Computed values

We ran AM05 on rhombohedral intermetallic LaAuGa2 in #166 and found that its density of electronic states g(E) within roughly 0.2 eV on either side of the Fermi level is 0.477 states/eV per atom and its average Fermi velocity is 5.401 10⁵ m/s.

When Nb3VC2N2 in R-3m is calculated with r2SCAN meta-GGA, the density of electronic states g(E) within roughly 0.2 eV on either side of the Fermi level is 0.542 states/eV per atom.

We ran DFT (PBEsol) on tetragonal vanadium telluride (VTe4) in #124 (keeping the TaTe4 lattice) and found that its density of electronic states g(E) within roughly 0.2 eV on either side of the Fermi level is 0.418 states/eV per atom.

When trigonal Ga2Al2N3As in #156 (under 10 GPa pressure) is calculated with DFT-LDA, the density of electronic states g(E) within roughly 0.2 eV on either side of the Fermi level is 0.207 states/eV per atom.

We ran WC on rhombohedral intermetallic Ta2PtGa3 in #166 and found that its density of electronic states g(E) within roughly 0.2 eV on either side of the Fermi level is 0.396 states/eV per atom.

When TiN in P-62m is calculated with DFT-LDA, the density of electronic states g(E) within roughly 0.2 eV on either side of the Fermi level is 0.842 states/eV per atom.

When trigonal Ta2Nb2CN in #164 (keeping the Ta2Mo2CN lattice) is calculated with WC, the density of electronic states g(E) within roughly 0.2 eV on either side of the Fermi level is 0.355 states/eV per atom.

When Ir2PdGa3 in P4/mmm (+1.5% shear strain between [100] and [001]) is calculated with HSE06 hybrid DFT, the density of electronic states g(E) within roughly 0.2 eV on either side of the Fermi level is 0.199 states/eV per atom, the strain-induced change in total energy is 0.709 meV/atom and the shear stress is 0.981 GPa.

When trigonal titanium tin tantalum selenide (TiSnTaSe6) in #156 (ε_biax = -1% in the (10-10) plane) is calculated with revTPSS, the density of electronic states g(E) within roughly 0.2 eV on either side of the Fermi level is 0.337 states/eV per atom.

When MgYPdAg in F-43m is calculated with DFT (PBEsol), the density of electronic states g(E) within roughly 0.2 eV on either side of the Fermi level is 0.625 states/eV per atom, the average Fermi velocity is 6.178 10⁵ m/s, the Hill-averaged shear modulus GH is 20.52 GPa, the Young's modulus (Voigt–Reuss–Hill average) is 57.03 GPa, the unscreened plasma energy averaged over polarisation directions is 6.030 eV and the ρ × λ (directional average) is 9.292 10⁻¹⁶ Ω m².

We ran LAK on orthorhombic intermetallic TiAg in #51 (ε_biax = -2.4% in the (010) plane) and found that its density of electronic states g(E) within roughly 0.2 eV on either side of the Fermi level is 0.719 states/eV per atom, its average Fermi velocity is 3.939 10⁵ m/s, its near-EF spin polarization is -7.81 % and its maximum spin magnetic moment on a single atom is 0.983 μ_B.

When orthorhombic scandium nickel silicide (Sc2Ni2Si) in #71 is calculated with optB88-vdW, the density of electronic states g(E) within roughly 0.2 eV on either side of the Fermi level is 0.823 states/eV per atom.

We ran r2SCAN meta-GGA on hexagonal intermetallic ZrRhPt in #194 and found that its density of electronic states g(E) within roughly 0.2 eV on either side of the Fermi level is 0.568 states/eV per atom, its unscreened plasma energy averaged over polarisation directions is 3.890 eV, its Drude ħω_p (ab-plane component) is 3.671 eV, its Drude plasma energy ħω_p along the c axis is 4.294 eV, its ρ × λ (directional average) is 14.56 10⁻¹⁶ Ω m² and its resistivity–mean free path product in the basal plane is 18.65 10⁻¹⁶ Ω m².

We ran r2SCAN meta-GGA on PtAl in Pm-3m (on the lattice of PtCu) and found that its density of electronic states g(E) within roughly 0.2 eV on either side of the Fermi level is 0.297 states/eV per atom and its average Fermi velocity is 10.96 10⁵ m/s.

When trigonal WTi2SiC4 in #156 is calculated with r2SCAN meta-GGA, the density of electronic states g(E) within roughly 0.2 eV on either side of the Fermi level is 0.303 states/eV per atom.

We ran r2SCAN meta-GGA on cubic intermetallic VRuFe4 in #216 (keeping the TaRuFe4 lattice) (remark: doubtful) and found that its density of electronic states g(E) within roughly 0.2 eV on either side of the Fermi level is 1.139 states/eV per atom, its near-EF spin polarization is -71.34 % and its maximum spin magnetic moment on a single atom is 2.805 μ_B.

When orthorhombic intermetallic SrCaAu2Zn in #44 is calculated with MS-PBEl, the density of electronic states g(E) within roughly 0.2 eV on either side of the Fermi level is 0.452 states/eV per atom.

We ran MS-PBEl on ScPt2Ag in P4/mmm (remark: doubtful) and found that its density of electronic states g(E) within roughly 0.2 eV on either side of the Fermi level is 0.327 states/eV per atom and its average Fermi velocity is 4.110 10⁵ m/s.

When Cu2NiCo in P4/mmm is calculated with r2SCAN meta-GGA, the density of electronic states g(E) within roughly 0.2 eV on either side of the Fermi level is 0.802 states/eV per atom, the average Fermi velocity is 2.877 10⁵ m/s, the near-EF spin polarization is -67.89 % and the maximum spin magnetic moment on a single atom is 2.080 μ_B.

We ran r2SCAN meta-GGA on trigonal intermetallic Ta4CuAl3 in #156 and found that its density of electronic states g(E) within roughly 0.2 eV on either side of the Fermi level is 0.688 states/eV per atom.

We ran r2SCAN meta-GGA on PdAuAgSn2 in P3m1 and found that its density of electronic states g(E) within roughly 0.2 eV on either side of the Fermi level is 0.301 states/eV per atom, its unscreened plasma energy averaged over polarisation directions is 5.753 eV, its Drude ħω_p (ab-plane component) is 6.305 eV, its Drude plasma energy ħω_p along the c axis is 4.447 eV, its ρ × λ (directional average) is 14.43 10⁻¹⁶ Ω m² and its resistivity–mean free path product in the basal plane is 12.35 10⁻¹⁶ Ω m².

When tetragonal intermetallic Sc3ZnAl2 in #123 (ε_biax = +1.5% in the (110) plane) is calculated with rSCAN, the density of electronic states g(E) within roughly 0.2 eV on either side of the Fermi level is 0.506 states/eV per atom.

We ran DFT (PBEsol) on RhSn2 in Fm-3m and found that its density of electronic states g(E) within roughly 0.2 eV on either side of the Fermi level is 0.386 states/eV per atom, its average Fermi velocity is 8.422 10⁵ m/s, its Hill-averaged shear modulus GH is 34.36 GPa, its Young's modulus (Voigt–Reuss–Hill average) is 93.79 GPa, its stiffness matrix element C11 is 165.9 GPa and its stiffness matrix element C12 is 90.35 GPa.

We ran DFT (PBEsol) on tetragonal intermetallic YAg2 in #139 and found that its density of electronic states g(E) within roughly 0.2 eV on either side of the Fermi level is 0.404 states/eV per atom, its average Fermi velocity is 5.803 10⁵ m/s, its unscreened plasma energy averaged over polarisation directions is 4.565 eV, its Drude ħω_p (ab-plane component) is 4.766 eV, its Drude plasma energy ħω_p along the c axis is 4.135 eV and its ρ × λ (directional average) is 15.82 10⁻¹⁶ Ω m².

We ran HSE06 hybrid DFT on tetragonal intermetallic Sc3CoNi2 in #123 and found that its density of electronic states g(E) within roughly 0.2 eV on either side of the Fermi level is 0.390 states/eV per atom, its near-EF spin polarization is 36.27 % and its maximum spin magnetic moment on a single atom is 1.543 μ_B.

We ran DFT (PBEsol) on ZrTa5 in Cmmm and found that its density of electronic states g(E) within roughly 0.2 eV on either side of the Fermi level is 1.487 states/eV per atom, its Hill-averaged shear modulus GH is 55.66 GPa, its Young's modulus (Voigt–Reuss–Hill average) is 151.4 GPa, its unscreened plasma energy averaged over polarisation directions is 6.409 eV, its ρ × λ (directional average) is 5.662 10⁻¹⁶ Ω m² and its Poisson's ratio (Voigt–Reuss–Hill average) is 0.360.

We ran DFT-LDA on hexagonal Hf2GeN in #194 (ε_biax = +2.4% in the (0001) plane) and found that its density of electronic states g(E) within roughly 0.2 eV on either side of the Fermi level is 0.382 states/eV per atom and its avg. in-plane stress (+ = tension) is 5.072 GPa.

We ran r2SCAN meta-GGA on monoclinic intermetallic Mg2CoZn2Ag in #12 and found that its density of electronic states g(E) within roughly 0.2 eV on either side of the Fermi level is 0.410 states/eV per atom.

We ran DFT-LDA on tetragonal ruthenium silicide (RuSi2) in #140 and found that its density of electronic states g(E) within roughly 0.2 eV on either side of the Fermi level is 0.421 states/eV per atom.

We ran vdW-DF-cx on orthorhombic intermetallic La2NiGa in #38 and found that its density of electronic states g(E) within roughly 0.2 eV on either side of the Fermi level is 1.015 states/eV per atom and its average Fermi velocity is 2.697 10⁵ m/s.

When orthorhombic titanium molybdenum silicide (Ti3MoSi2) in #42 (+2% axial strain along [010] at fixed cross-section) is calculated with r2SCAN+SOC, the density of electronic states g(E) within roughly 0.2 eV on either side of the Fermi level is 0.756 states/eV per atom, the strain-induced change in total energy is 6.199 meV/atom and the uniaxial stress σ (positive in tension) is 6.403 GPa.

We ran r2SCAN-L on cubic tantalum carbide (+1.5% [001]/[110] shear strain) and found that its density of electronic states g(E) within roughly 0.2 eV on either side of the Fermi level is 0.320 states/eV per atom, its average Fermi velocity is 9.332 10⁵ m/s, its strain-induced change in total energy is 1.444 meV/atom and its shear stress is 2.828 GPa.